DFT results

harmonic transition-state theory on RPBE//rev-vdW-DF2 gives the elementary step CH₃C(C)CHC(C)CH₂* + O* → CH₃C(C)CHC(C)CH* + OH* on Ru(0001) a base-10 logarithm of the per-site forward rate constant in s⁻¹ at 200 °C and unit coverages of -5.1, a base-10 logarithm of the per-site forward rate constant in s⁻¹ at 300 °C and unit coverages of -1.9, a base-10 logarithm of the per-site forward rate constant in s⁻¹ at 400 °C and unit coverages of 0.4 and a log10 of the reverse reaction rate per site in s⁻¹ at unit coverages and 300 °C of 5.8.

RPBE//r2SCAN+rVV10 gives the reaction Al* + F* + HCl(g) → AlCl* + HF(g) at a top Al atom (originally bonded to 2 O and 2 F) on amorphous Al₂O₃ film surface carrying 7.2 fluorine atoms per nm² (1.11 nm² cell) (remark: not checked against measurements; one patch of a glass that a learned potential made; the surface is metastable, as it has a lower form) a ligand uptake energy (negative = exothermic) of 0.29 eV.

r2SCAN on HSE06 geometries predicts that substitutional Mn on the Ga site (MnGa) in monoclinic gallium oxide (charge +1, spin 3/2, on the Ga site with 6 O at a mean 2.00 Å, about Cs symmetry, nucleus: Ga with 6 O at 1.92 to 2.13 Å, 3.1 Å from the atom with the most spin, mean of 2 alike) (remark: the isotropic part lacks core polarization; in a test radical the isotropic part was over 25% off the all-electron value) has an A_iso(⁶⁹Ga) of 12.7 MHz and an axial hyperfine coupling constant b of ⁶⁹Ga (with A∥ = a + 2b) of 1.00 MHz.

r2SCAN meta-GGA gives an O atom (bonded to 1 In, 1 Ga and 1 Zn; 3.48 Å from the defect) at interstitial H (charge +1; as a hydroxyl; nearest metals Zn at 2.5 Å, Zn at 2.6 Å, Ga at 2.7 Å, In at 2.7 Å and In at 2.9 Å) in amorphous phase of In-Ga-Zn-O with 2:2:1 cation stoichiometry (remark: not checked against measurements; a learned potential made the glass; without the cell's charged background, about 0.2 eV higher per unit of positive charge; with the core hole its sign may differ) an initial-state O 1s core-level shift (CLS) from the mean O binding energy in the defect-free film of -0.62 eV and an O 1s BE shift (initial state only, same atom, defective minus pristine) of 0.09 eV.

ωB97X-D3(BJ) gives gaseous YMeCl2 (name: dichloro(methyl)yttrium) a zero point energy (ZPE) of 0.958 eV and a highest ν_harm of 3096 cm⁻¹.

one-shot HSE06 on r2SCAN+rVV10 orbitals and geometries gives a vacuum-separated ZrO₂ (111) slab containing 5 cation layers and constructed from the monoclinic structure (space group P21/c) (with 1 H2O taken up on each face per 49 Å² cell) (remark: not checked against measurements; sensitive to the arrangement of H; the k-mesh can miss a band edge) an ionization energy averaged over both surfaces of 7.75 eV, an electron affinity referenced to the mean vacuum level of the two surfaces of 2.28 eV and a calculated band gap E_g (counting any surface states) of 5.5 eV.

r2SCAN+rVV10 gives the etch step *NiCl + *Cl → NiCl2(g) (the Ni is an adatom, and takes Cl from the terrace) on NiAl(110) with 4.3 Cl per nm² on its terrace (0.92 nm² cell) (remark: not checked against measurements; the open-shell product is less sure; the product is barely a minimum) an energy of the desorbed gaseous product relative to its adsorbed state of 2.63 eV.

r2SCAN + harmonic transition-state theory gives interstitial B diffusion in TiSi₂ (titanium disilicide) (Fddd) (with a the shortest axis and c the longest, in the fastest direction, along [010], under 1 bar each of B2H6 and H2, as if the solution stayed dilute and no compound formed) (remark: not checked against measurements; beyond the dilute limit, so only a formal value) a log10 P (permeability in atoms/m/s, T = 400 °C) of 11.2 and a log10 P (permeability in atoms/m/s, T = 800 °C) of 17.6.

rev-vdW-DF2 predicts that SiH₂I* → SiH₂* + I* on the Si-terminated tetragonal MoSi₂(112) surface has a transition-state Si–I bond length for the bond being broken of 2.84 Å, a TS imaginary mode frequency with a frozen slab (absolute value) of 26 cm⁻¹, a transition-state net Bader charge of the adsorbate of -0.21 e and a zero-point vibrational energy correction to the forward reaction barrier of -0.02 eV.

RPBE predicts that LaPd (Cmcm) (remark: not checked against measurements) has a ballistic conductance per unit area across the (001) plane of 0.691 ×10¹⁵ S/m², a ballistic conductance per unit area across the (100) plane of 0.518 ×10¹⁵ S/m², a ballistic conductance per unit area across the (010) plane of 0.473 ×10¹⁵ S/m², a ballistic conductance per unit area across the (110) plane of 0.532 ×10¹⁵ S/m², a ballistic conductance per unit area across the (101) plane of 0.640 ×10¹⁵ S/m² and a ballistic conductance per unit area across the (011) plane of 0.657 ×10¹⁵ S/m².

RPBE//r2SCAN+rVV10 gives the reaction AsH2C(CH3)3(g) → AsHC(CH3)3* + H* (dissociative adsorption) at neighbouring atoms of two dimers in one row (bare Ge and bare Ge) on unpassivated, adsorbate-free Ge(001) surface, 2×1 (2.56 nm² cell) (remark: not checked against measurements) an adsorption energy before reaction (negative if bound) of -0.25 eV and an E_rxn (product vs. separated reactants) of -0.38 eV.

HSE06 hybrid DFT gives a Si dangling bond (backed by two N and one O) with added O near the interface of Si4O5N2 on Si(001) (1.9 Å into the amorphous Si4O5N2 from interface 1) (remark: one site in one model; the site was built around H, so may be tight; a lower structure may be missing; the passivant also bonds to other atoms; not checked against measurements) an E(products) − E(reactants) for passivation by atom exchange with molecular O₂, with ε_F at silicon midgap of -3.40 eV and a passivation reaction energy (negative if exothermic) from H2O, releasing H2 (Fermi level at mid-gap of Si) of -0.78 eV.

r2SCAN meta-GGA predicts that a Ga atom (neighbours O at 1.81, 1.82 and 1.91 Å; nearest metal Ga at 3.18 Å; 1.68 Å from the defect) with the most spin in its sphere at an O vacancy (charge +1; the missing O was bonded to 2 In and 1 Ga; nearest metals Ga at 1.7 Å, In at 2.0 Å, In at 2.3 Å, Ga at 3.4 Å and Ga at 3.4 Å) in amorphous In-Ga-O with In:Ga = 1:2 (remark: not checked against measurements; a learned potential made the glass; this method's Ga and In couplings were 30 to 70% too small in two measured radicals; the isotropic part lacks core polarization; this form is never the stable one in HSE06) has an isotropic component of the ⁶⁹Ga hyperfine coupling tensor of 1318 MHz, a gallium-69 principal hyperfine value of least magnitude of 1259 MHz, a ⁶⁹Ga HFC tensor principal value of intermediate magnitude of 1261 MHz and a principal value of A(⁶⁹Ga) with the largest magnitude of 1434 MHz.

r2SCAN+rVV10 gives the reaction Ni* + 2 Cl* + PMe3(g) → NiCl2(PMe3)(g) at the added Ni atom (originally bonded to 4 Cl) on NiCl₂(101̄4) plus one NiCl₂ unit (1.44 nm² cell) (remark: not checked against measurements; a structure isn't fully relaxed; another spin state is close in energy) an overall ΔE per removed atom of -0.25 eV.

ωB97M-V//ωB97X-D3(BJ) predicts that NiO⁻ formation by electron attachment to gas-phase NiOI with loss of a neutral iodine atom (remark: not checked against measurements; a ground state's spin is unsure) has a reaction threshold energy from thermochemistry at 0 K of 0.89 eV.

PBEsol at r2SCAN's lattice predicts that the B–C complex (BSi–CN) in β-silicon nitride (charge +1, C1 symmetry, local vibrational mode: the 2nd highest of 3) (remark: may lie within the host's longitudinal optical band) has a harmonic frequency of 1137 cm⁻¹.